DFT results

crystal  space group  case  theory  remark  result
cubic ZnIrNbMg  F-43m  -  PBEsol  -  lowest ω_opt(Γ) (< 0 if imaginary) 115.3 1/cm
monoclinic SrAs3  C2/m  -  r2SCAN  -  highest phonon frequency at q = 0 for the cell used in the calculation 248.7 1/cm
monoclinic Mg2Sr4Sb3As  Cm  -  WC  -  V/N 32 Å³ per atom
MgZn4HgO6  C2  -  PBEsol+D3(BJ)  doubtful: the cell and its end members may not have kept one structure  ΔH_mix relative to Mg5HgO6 (C2/m) and Zn5HgO6 (C2/m) -0.265 meV per atom
monoclinic ordered SiTe1.5S0.5  C2  -  HSE06  doubtful: it includes the strain energy of another functional's geometry  ΔH_mix relative to SiS2 (I-42d) and SiTe2 (I-42d) 25.88 meV per atom
trigonal MoNbSeTe3  P3m1  -  MS2  doubtful: a missing or small moment may come from starting with too little spin, or none  largest on-site spin moment 0.000 μ_B
tetragonal Li2Ca2SeTeF2  P4mm  -  r2SCAN  -  lowest ω_opt(Γ) (< 0 if imaginary) 82.74 1/cm; one-third of the trace of the high-frequency dielectric tensor 4.344; isotropically averaged refractive index n(λ → ∞) 2.084; extraordinary minus ordinary refractive index -0.164
Zr4PdZn  Cmmm  -  HSE06  without LO-TO splitting  highest optical phonon frequency at Γ 220 1/cm
cubic ordered YSb0.25As0.75  Pm-3m  -  vdW-DF-C09  -  computed energy gap 0.0 eV
ScZrSnC  P-3m1  -  HSEsol  without LO-TO splitting  highest optical phonon frequency at Γ 584 1/cm
Zr2TiNb6  Fmmm  at 9 GPa  r2SCAN  -  lattice parameter a 4.644 Å; lattice parameter b 9.903 Å; lattice parameter c 14.02 Å; mass per unit volume 8.117 g/cc; average nearest-neighbor distance 2.773 Å; minimum first-shell coordination distance d_min of Ti 2.891 Å
orthorhombic CuV3  Cmmm  at the lattice parameters of V3Pd  r2SCAN  -  electronic DOS in a window of about ±0.2 eV centered on the Fermi energy 1.048 states/eV per atom; average vF 2.737 10⁵ m/s; polarization-averaged intraband plasma energy 4.841 eV; directionally averaged resistivity–mean free path product 7.665 10⁻¹⁶ Ω m²
Nb10MnRe  I4/mmm  -  PBEsol  -  electronic DOS in a window of about ±0.4 eV centered on the Fermi energy 0.945 states/eV per atom
tetragonal RbCl2  I4/mmm  -  optB88-vdW  -  enthalpy of formation -1.6 eV atom⁻¹
tetragonal WGeSi  I4mm  -  LDA  -  enthalpy of formation -0.2 eV atom⁻¹
Mg2Pd2Al  Immm  +0.5% uniaxial strain along [001]  PBEsol  -  V/N 17 Å³ per atom